When Pt at the Σ3 (112)[1-10] symmetric tilt grain boundary in bcc Mo (substituting for Mo 1.4 Å from the boundary plane, one solute atom per 0.73 nm²) is calculated with r2SCAN (remark: this method missed its lab check), the segregation energy from a substitutional site in bulk Mo (negative if bound) is -0.62 eV.